r2SCAN meta-GGA gives C1 Hf2 Si1 (Pmmn) a ρ of 10.55 g/cm^3, a lattice parameter a of 3.254 angstrom, a lattice constant b of 5.110 angstrom, a cell parameter along the c axis of 7.519 angstrom and an average distance from the Hf site to its first coordination shell of 2.445 angstrom.
DFT (PBEsol) predicts that Ge1 O8 Sn3 (Pmmm) has a ρ of 6.672 g/cm^3, a mean distance to the closest neighbouring atom of 1.997 angstrom, a lattice parameter a of 3.142 angstrom, a lattice constant b of 6.608 angstrom, a cell parameter along the c axis of 6.673 angstrom and an average nearest-neighbor distance at the 6-coordinate Sn site of 2.054 angstrom.
DFT (PBEsol) gives O6 Sr2 Ti1 Zr1 (Pmm2) a ρ of 5.204 g/cm^3, a mean distance to the closest neighbouring atom of 2.079 angstrom, a lattice parameter a of 4.010 angstrom and a lattice constant b of 7.954 angstrom.
DFT (PBEsol) predicts that Ca1 O6 Sn1 Sr1 Zr1 (P4/mmm) has a ρ of 5.294 g/cm^3, a mean distance to the closest neighbouring atom of 2.197 angstrom, a lattice parameter a of 4.089 angstrom, a cell parameter along the c axis of 16.27 angstrom and an average nearest-neighbor distance at the 12-coordinate Ca site of 2.873 angstrom.
DFT (PBEsol) predicts that rock-salt InP has a ρ of 5.952 g/cm^3, a mean distance to the closest neighbouring atom of 2.730 angstrom, a lattice parameter a of 5.459 angstrom and an average nearest-neighbor distance at the 6-coordinate P site of 2.730 angstrom. In experiments on InP (F-43m), the density is 4.81 g/cm³.
DFT (PBE) gives Mn2 Ni1 S4 (Fd$\bar{3}$m) a ρ of 4.447 g/cm^3, a mean distance to the closest neighbouring atom of 2.226 angstrom, a lattice parameter a of 9.607 angstrom and an average nearest-neighbor distance at the 4-coordinate S site of 2.305 angstrom.
DFT (PBEsol) predicts that Hg1 Se1 Sn1 Te1 (Pmm2) has a ρ of 7.954 g/cm^3, a mean distance to the closest neighbouring atom of 2.838 angstrom, a lattice parameter a of 4.372 angstrom, a lattice constant b of 5.730 angstrom, a cell parameter along the c axis of 4.382 angstrom and an average nearest-neighbor distance at the 4-coordinate Hg site of 2.864 angstrom.
DFT (PBE) predicts that As5 Ta3 (Pmmm) has a ρ of 11.02 g/cm^3, a mean distance to the closest neighbouring atom of 2.741 angstrom, a lattice parameter a of 3.278 angstrom, a lattice constant b of 4.504 angstrom, a cell parameter along the c axis of 9.364 angstrom and an average nearest-neighbor distance at the 8-coordinate As site of 2.844 angstrom.
DFT (PBEsol) predicts that Al7 Ga1 N8 (Cmmm) has a ρ of 4.567 g/cm^3, a mean distance to the closest neighbouring atom of 2.017 angstrom, a lattice parameter a of 5.754 angstrom, a lattice constant b of 8.139 angstrom, a cell parameter along the c axis of 5.755 angstrom and an average nearest-neighbor distance at the 6-coordinate Ga site of 2.068 angstrom.
DFT (PBEsol) predicts that Mn1 Ni1 S2 (R$\bar{3}$m) (remark: doubtful) has a ρ of 5.260 g/cm^3, a mean distance to the closest neighbouring atom of 2.392 angstrom, a lattice parameter a of 3.424 angstrom, a cell parameter along the c axis of 16.59 angstrom and an average nearest-neighbor distance at the 6-coordinate S site of 2.413 angstrom.
DFT (PBE) gives Bi1 Lu1 O6 Sc2 (R32) a ρ of 7.264 g/cm^3, a mean distance to the closest neighbouring atom of 2.131 angstrom, a lattice parameter a of 5.712 angstrom, a cell parameter along the c axis of 13.83 angstrom and an average nearest-neighbor distance at the 3-coordinate Lu site of 2.163 angstrom.
DFT (PBE) predicts that O3 Sr2 Te3 Zr2 (Pmmm) has a ρ of 5.190 g/cm^3, a mean distance to the closest neighbouring atom of 2.589 angstrom, a lattice parameter a of 5.345 angstrom, a lattice constant b of 5.801 angstrom, a cell parameter along the c axis of 8.136 angstrom and an average nearest-neighbor distance at the 2-coordinate Te site of 2.824 angstrom.
r2SCAN meta-GGA predicts that Ga1 Pd2 (P$\bar{6}$2m) has a ρ of 10.62 g/cm^3, a mean distance to the closest neighbouring atom of 2.579 angstrom, a lattice parameter a of 7.097 angstrom, a cell parameter along the c axis of 3.038 angstrom and an average distance from the Pd site to its first coordination shell of 2.802 angstrom.
r2SCAN meta-GGA predicts that Ru4SnSi3 (R3) has a ρ of 8.887 g/cm^3, a mean distance to the closest neighbouring atom of 2.437 angstrom, a lattice parameter a of 6.747 angstrom, a cell parameter along the c axis of 8.633 angstrom and an average nearest-neighbor distance at the 13-coordinate Sn site of 2.819 angstrom.
DFT (PBE) predicts that F3 Sc1 (Fm$\bar{3}$m) has a ρ of 4.421 g/cm^3, a mean distance to the closest neighbouring atom of 2.317 angstrom, a lattice parameter a of 5.350 angstrom and an average nearest-neighbor distance at the 8-coordinate Sc site of 2.317 angstrom. When F3 Sc1 (Pm-3m) is measured, the density is 2.5 g/cm³.
PBE+D3(BJ) gives Al1 B3 N3 Sb1 (Pmm2) a ρ of 2.565 g/cm^3, a mean distance to the closest neighbouring atom of 1.551 angstrom, a lattice parameter a of 2.627 angstrom, a lattice constant b of 6.711 angstrom, a cell parameter along the c axis of 8.196 angstrom and an average distance from the Sb site to its first coordination shell of 2.337 angstrom.